Q: What does PBEsol give for nickel on the cobalt site (Ni_{Co}) in rhombohedral Al2Ag2Co (R3m, rhombohedral) (1 in 7)?
A: The density of states within about 0.4 eV of the Fermi energy is 0.600 states/eV per atom, the electron spin polarization in an energy window around E_F is -24.36 %, the net spin magnetic moment per cell is 5.458 μB and the largest atomic spin magnetic moment is 0.967 μB.

Task: estimate the HSE06 result for In substituting for Cd (site 2 of 2) in Mg2Cd3S5 (R-3m) (1 in 9) (remark: doubtful: it includes the strain energy of another functional's geometry).
Answer: substitution energy 0.6 eV

Q: What does MACE-MPA-0 (machine-learned potential) give for a neutral missing lanthanum atom (V_{La}) in tetragonal In2Ru2LaB (P4/mmm, tetragonal) (24-atom cell, from the pure elements)?
A: The ΔE_f is 2.4 eV.

Q: What does MACE-MPA-0 (machine-learned potential) give for orthorhombic Fe5Cr3V (Imm2, orthorhombic)?
A: The heat of formation is 0.0 eV/atom.